Computed values

With DFT (r2SCAN), we obtain for gallia (C2/m) (β-Ga2O3 structure, b < c < a, β = 104°, uniaxial compression along [100], all other stress components relaxed) a length of the most stretched Ga–O bond at 0% compressive strain of 1.947 angstrom, a length of the most stretched Ga–O bond at 0.8% compressive strain of 1.950 angstrom, a length of the most stretched Ga–O bond at 2% compressive strain of 1.955 angstrom, a length of the most stretched Ga–O bond at 4% compressive strain of 1.967 angstrom, a length of the most stretched Ga–O bond at 6% compressive strain of 1.983 angstrom and a length of the most stretched Ga–O bond at 8% compressive strain of 2.002 angstrom.